Computed values

With HSE06 hybrid DFT, we obtain for a La–Si defect pair (La_Hf–Si_Hf) in ordered Hf0.5Zr0.5O2 (space group #7) (polar orthorhombic phase, Hf and Zr in alternate (001) planes, charge 0, spin 1/2, about C1 symmetry, nucleus: O with 1 O at 2.09 Å, 1 Hf at 2.14 Å and 2 Zr at 2.17 to 2.26 Å, with the most spin) (remark: a lower, rearranged state exists) a ¹⁷O Fermi contact term of -74.8 MHz, a uniaxial hyperfine constant b of the oxygen-17 nucleus (A∥ = a + 2b) of -100 MHz, a ¹⁷O quadrupole coupling constant of -10.3 MHz, an asymmetry of the EFG tensor of 0.21, an integrated spin magnetization in the atom's Voronoi volume of 0.632 electrons and a site-projected net spin of s character (PAW sphere) of 0.013 electrons.
Calculations on a C–La defect pair (C_Al–La_Al) in alpha-Al2O3 (charge +2, spin 1/2, about C1 symmetry, nucleus: Al with 5 O at 1.79 to 1.97 Å, 2.69 Å from the atom with the most spin) with HSE06 hybrid DFT (remark: the isotropic part lacks core polarization) yield an aluminum-27 A-tensor principal value closest to zero of -10.1 MHz, a principal ²⁷Al hyperfine coupling of second-largest magnitude of -11.6 MHz and a largest-magnitude principal component of A(²⁷Al) of -12.8 MHz.
With LC-ωPBE-D3(BJ)/SMD//B3LYP-D4, we obtain for H2O2-induced Sn–N bond breaking without O–O dissociation at an oxidized tin nitride surface in water (cluster model: Sn(OH)3-NHSn(OH)3) (3 additional explicit water molecules, 1 M etchant, pathway in which the metal first binds the incoming group) (remark: this method missed its lab check; the change with temperature is unreliable; the metal has fewer neighbors than in many solids, so may react far more easily than its film; the metal may hold too few waters; ωB97M-V's barriers on metals are below measured ones; forms with a further bridge, which can be much lower, were left out) a log10 of the per-bond transition state theory rate in s⁻¹ at 80 °C in 1 M etchant of 3.6.
Calculations on an S atom (bonded to 4 W of the surface) of reacted SF4 (split into S (on W) and 4 × F (on W)) on clean W(110) surface (surface coverage 0.88 nm⁻²) with RPBE ΔSCF on r2SCAN+rVV10 geometries (remark: not checked against measurements; other products may be lower) yield a XPS chemical shift of S 2p3/2 vs. S bonded to 4 F in SF4(g) (adsorbate-free surface work function added) of -10.33 eV.
Calculations on the reaction Ti(N(CH3)2)3(Cp)* → Ti(cyclo[CCHCHCHCH])(N(CH3)2)3* + H* on Si-terminated C54-TiSi2(111) precovered with 2.8 (Cp) per nm² (1.82 nm² of surface per periodic cell) with RPBE//rev-vdW-DF2 yield a transition-state level on the energy profile, with the gas-phase reactant as zero of 3.58 eV.
Calculations on a Ga atom (bonded to 4 O; 3.70 Å from the defect) at an O vacancy (charge +2; the missing O was bonded to 1 In, 1 Ga and 2 Zn; nearest metals Ga at 1.9 Å, Zn at 2.3 Å, Zn at 2.3 Å, In at 2.8 Å and Zn at 3.4 Å) in amorphous In-Ga-Zn oxide (In:Ga:Zn = 1:3:2) with r2SCAN meta-GGA (remark: such values missed their lab check; a learned potential made the glass) yield a ⁷¹Ga C_Q of 23.6 MHz and an asymmetry ηQ of the quadrupole coupling tensor of 0.36.
Calculations on the band of the symmetric Ru-C stretch of CH bonded to two C and Ru (one mode per cell) at the reacting site after the step RuCp2 → C10H9Ru* + H* (RuCp2 dissociates at a C-H bond of a ring) on clean Ru(0001) surface (cell covering 1.0 square nanometres) with DFT (PBEsol) (remark: not checked against measurements; the product may have lower forms) yield an out-of-plane IR intensity per cell of 2.1 km/mol.
With RPBE on rescaled r2SCAN geometries, we obtain for a free-standing 0.77 nm diameter [110] nanowire of Os2Al3 (space group I4/mmm) (15 atoms per repeat, as Al9Os6) a DOS at EF of 0.743 states/(eV atom).
Calculations on the Cl interstitial (Cl_i) in Ni3Si (nickel silicide) (space group #221) (alternative low-energy site, Cl coordinated by 6 Ni, host Ni displaced off lattice sites, 1.15 Å from the nearest ideal Ni site) with r2SCAN+rVV10 on rescaled r2SCAN geometries (remark: not checked against measurements; the small cell strains the interstitial, raising its energy) yield an E − E_ref (no ZPE, ref. = most stable site in r2SCAN, with Cl adjacent to 6 Ni) of 0.08 eV.
With HISS, we obtain for interstitial silver near the interface between amorphous HfO2 and the underlying amorphous InGaZn4O7 (d = 3.7 Å into a-InGaZn4O7 (interface 2), coordination 4 O for charge +5 and 3 O + 3 Zn for charge +1) (remark: one site in one model; a metastable level in HSE06; includes a wider rearrangement of the stack; involves a charge at which the stack's own anions bond to each other; the defect moves or rebonds away from this site; not converged with the cell's size; its depth differs with its charge) a trap energy ET − EV for the +5/+4 transition, with respect to the a-InGaZn4O7 valence band of 1.25 eV.
Calculations on an ordered monolayer of the amine C4H11N (R-NH2 → RNH2*, R = butyl) on bare Al(111) (4.15 molecules per nm², 2 per cell) with r2SCAN+rVV10 on rev-vdW-DF2 geometries (remark: not checked against measurements) yield a substrate work function before coating of 4.15 eV.
Calculations on a Co atom (bonded to H and 4 C, and to 3 Mo of the surface) of intact adsorbed dicobalt hexacarbonyl tert-butylacetylene on clean Mo(110) surface (surface coverage 0.65 nm⁻²) with PBEsol ΔSCF on r2SCAN+rVV10 geometries (remark: not checked against measurements; partly dissociated, with a bond stretched by over 18%; less sure for a transition metal in a compound) yield a core-level Co 2p3/2 binding-energy shift (relative to Co bonded to 5 C and Co in gaseous CCTBA, after adding the adsorbate-free surface's work function) of -2.78 eV.
With optB88-vdW//rev-vdW-DF2, we obtain for atomic H adsorbed on Al-terminated RuAl(100) precovered with 2.5 (EtCp) per nm² (1.61 nm² of surface per periodic cell) (remark: the same calculation in rev-vdW-DF2 missed its lab check on clean surfaces; the layer rearranges into a higher form than its reference, and a lower one may exist; the search may have missed a lower arrangement of the layer; the clean surface was searched harder than the layer; the clean surface's cell may differ in width) a ΔE_ads relative to the clean surface (positive = weaker adsorption) of 0.37 eV.
With LAK ΔSCF on r2SCAN geometries, we obtain for an O atom (neighbours Zn at 1.95 Å (which has 4 O), Zn at 1.99 Å (3 O), In at 2.11 Å (5 O), In at 2.34 Å (6 O); 2.7 Å from the defect) at an O vacancy holding two H (charge 0; as two H on metals; the missing O was bonded to 1 In and 3 Zn; nearest metals Zn at 1.9 Å, Zn at 2.0 Å, In at 2.1 Å, Zn at 2.7 Å and Zn at 2.9 Å) in a-InZnO (In:Zn = 1:2) (remark: not checked against measurements; a learned potential made the glass) an EB(O 1s) − ⟨EB(O 1s, defect-free film)⟩ of 0.64 eV.
With r2SCAN on HSE06 geometries, we obtain for Zr on Si's site next to interstitial O in α-quartz SiO2 (space group P3221) (charge -1, spin 1/2, about C1 symmetry, nucleus: Zr with 5 O at 1.95 to 2.06 Å, part of the defect, 2.06 Å from the atom with the most spin) (remark: the isotropic part lacks core polarization; in a test radical the isotropic part was over 25% off the all-electron value) an anisotropic component (A∥ − A_iso)/2 of the ⁹¹Zr hyperfine tensor of 0.98 MHz.
With LDA on r2SCAN+rVV10 geometries, we obtain for a polar tetragonal (P4mm) BaTiO3(001) slab between the (001) faces of two short-circuited platinum electrodes (17 cation planes thick, ending in TiO2, fcc Pt strained to fit the film, abrupt single-domain model, with Hf in place of all the outermost cations at its top interface, polarized toward the top interface, reached by spontaneous reversal from the opposite polarity) (remark: not checked against measurements; a band edge may be pinned at the Fermi level; carriers spilled into the film in r2SCAN+rVV10, so barriers and fields reflect a pinned band edge, not the interface in the reference capacitor) a shift of the top interface's electron barrier from the stoichiometric interface's (with the stoichiometric capacitor polarized the opposite way) of 0.12 eV.
With r2SCAN meta-GGA, we obtain for a Ga atom (neighbours O at 1.78, 1.80 and 1.81 Å; nearest metal Zn at 2.87 Å; 1.88 Å from the defect) at an O vacancy (charge +2; the missing O was bonded to 2 Ga and 1 Zn; nearest metals Ga at 1.9 Å, Zn at 2.2 Å, Zn at 3.3 Å, Zn at 3.5 Å and Zn at 3.5 Å) in a-GaZnO (Ga:Zn = 1:5) (remark: not checked against measurements; a learned potential made the glass; includes a lasting rearrangement of the glass; without the cell's charged background, about 0.2 eV higher per unit of positive charge; with the core hole its sign may differ) a Ga 1s BE shift (initial state only) vs. mean Ga BE of the defect-free film of 0.85 eV and an initial-state Ga 1s core-level shift (CLS) from the same atom's binding energy in the pristine structure of 1.08 eV.
Calculations on a Sc–Sc defect pair (Sc_Hf–Sc_Hf) in o-HfO2 (space group #29) (charge-state-specific ground-state geometry) with DD-r2SCAN (remark: not checked against measurements) yield a V_rel (q = 0) of 3.6 Å3, a slope of the defect formation energy versus biaxial strain in the (001) plane (tensile positive) for charge state 0 of 6 meV/% and a strain coefficient of the formation energy for uniaxial stress along [100], tension positive, charge state q = 0 of 55 meV/%.
With r2SCAN + T-matrix and Boltzmann transport, we obtain for Er on Ga's site in zinc-blende GaSb (space group F-43m) (neutral, Er relaxed off the site, like an interstitial beside a vacancy, 1e20 defects/cm³) (remark: this method missed its lab check) a lattice thermal conductivity κL at 200 K of 13.9 W/(m·K), a lattice thermal conductivity κL at 400 K of 8.76 W/(m·K) and a lattice thermal conductivity κL at 600 K of 6.57 W/(m·K).
With ωB97M-V/SMD//B3LYP-D4, we obtain for the third transition state in the aqueous cleavage of the Si-Si bond of SiF-Si at a corner of a ten-atom cage cut from silicon and capped with H, as on a (111) face (a cluster model of silicon) by water (helped by NH3) (3 further explicit waters, etchant at 1 mol/L, associative path; at this point: H transfer) a q_IAO(central Si) of 1.14 e and a leaving-silicon IAO charge of -0.12 e.
Calculations on the reaction H2* → 2 H* on Si-terminated IrSi(011) (axes b < a < c) precovered with 8.9 Cl per nm² (1.57 nm² of surface per periodic cell) with RPBE//rev-vdW-DF2 (remark: not checked against measurements) yield a ΔrE for separately adsorbed species of -0.93 eV.
Calculations on HBr adsorbed on Si(111), with one OH on each top Si atom (coverage 0.87 per nm², intact) with r2SCAN+rVV10 (remark: an idealized termination; at best metastable, as a reacted form is lower in r2SCAN+rVV10) yield an E_def,surf of 0.04 eV, an E_def(adsorbate) of 0.00 eV, an interaction energy of the deformed adsorbate and surface of -0.26 eV, an E_ads,nl (nonlocal dispersion part of the adsorption energy) of -0.11 eV, a ΔZPE_ads of 0.04 eV and a maximum adsorbate vibrational wavenumber (harmonic approximation) of 2591 1/cm.
Calculations on one impact of a neutral 35 eV Ar atom on bare TiN(100) (incident along the normal, aimed at a point 0.1 Å from the highest atom, which is N, on a line that passes 0.10 Å from N at the top and 0.10 Å from Ti 2.2 Å below the top, slab at 0 K) with r2SCAN molecular dynamics (remark: not checked against measurements; one trajectory, not a mean) yield a residual broken-bond count in the slab of 0.00.
Calculations on the reaction O-H* + GaMe2Cl → O-GaMeCl* + CH4 (first ligand exchange) on hydroxylated β-Ga2O3(010) surface (5.8 terminal OH nm⁻², 5.8 bridging OH nm⁻²) (cell cross-section 1.37 nm² parallel to the surface) with ωB97M-V//r2SCAN+rVV10 (remark: not checked against measurements) yield an adsorption energy of the reactant before it reacts (negative values mean binding) of -1.62 eV, an energy change on going from the separated reactants to the separated products of -1.48 eV, a reaction energy at the most stable site found, from separated reactants to separated products of -2.41 eV, an energy of reaction from isolated reactants to adsorbed products, before any product desorbs of -1.62 eV and a product desorption energy of 0.13 eV.